With r2SCAN+rVV10, we obtain for monoclinic HAsTeO₅ (#14) a hydrogen phonon band centre of 1561 cm-1, an arsenic phonon band centre of 318 cm-1, a tellurium phonon band centre of 176 cm-1 and an oxygen phonon band centre of 445 cm-1.
With r2SCAN+rVV10, we obtain for hexagonal ordered W₀.₇₅Mo₀.₂₅Te₁.₅Se₀.₅ (#187) a tungsten phonon band centre of 150 cm-1, a molybdenum phonon band centre of 211 cm-1, a tellurium phonon band centre of 145 cm-1 and a selenium phonon band centre of 186 cm-1.
With DFT (r2SCAN), we obtain for Mn2SnS4 (Cmmm) a manganese phonon band centre of 129 cm-1, a tin phonon band centre of 141 cm-1 and a sulfur phonon band centre of 233 cm-1.
With DFT (r2SCAN), we obtain for triclinic BaSi₇P₁₀ (#1) a barium phonon band centre of 65 cm-1, a silicon phonon band centre of 350 cm-1 and a phosphorus phonon band centre of 292 cm-1.
Calculations on cubic AgSrBaSb (#216) with r2SCAN+rVV10 yield a barium phonon band centre of 80 cm-1, a strontium phonon band centre of 89 cm-1, a silver phonon band centre of 52 cm-1 and an antimony phonon band centre of 87 cm-1.
With r2SCAN+U, we obtain for monoclinic MoVO₂ (#7) a DOS-weighted average phonon frequency ωav of 333 cm-1, an equivalent Debye temperature for the first phonon frequency moment of 639 K, a width of the largest phonon bandgap of 0 cm-1, a zero-point energy of 62.0 meV atom⁻¹ and a gravimetric heat capacity at constant volume (298 K) of 0.440 J/(g K).
Calculations on HfTaMoO6 (P-31c) with r2SCAN+U yield a hafnium phonon band centre of 155 cm-1, a tantalum phonon band centre of 178 cm-1, a molybdenum phonon band centre of 210 cm-1 and an oxygen phonon band centre of 460 cm-1.
With DFT (r2SCAN), we obtain for tetragonal HoSF (#129) a holmium phonon band centre of 119 cm-1, a sulfur phonon band centre of 266 cm-1 and a fluorine phonon band centre of 282 cm-1.
With r2SCAN+rVV10, we obtain for orthorhombic FeBa₂SbS₅ (#62) a barium phonon band centre of 83 cm-1, an iron phonon band centre of 218 cm-1, an antimony phonon band centre of 112 cm-1 and a sulfur phonon band centre of 212 cm-1.
With r2SCAN+U, we obtain for Bi2NiMnO6 (C2/c) a bismuth phonon band centre of 99 cm-1, a nickel phonon band centre of 221 cm-1, a manganese phonon band centre of 336 cm-1 and an oxygen phonon band centre of 398 cm-1.
Calculations on cubic Hf₃MgN₄ (#221) with DFT (r2SCAN) yield a magnesium phonon band centre of 314 cm-1, a hafnium phonon band centre of 148 cm-1 and a nitrogen phonon band centre of 511 cm-1.
With r2SCAN+U, we obtain for trigonal Ta₂Mn₄O₉ (#165) a manganese phonon band centre of 188 cm-1, a tantalum phonon band centre of 176 cm-1 and an oxygen phonon band centre of 430 cm-1.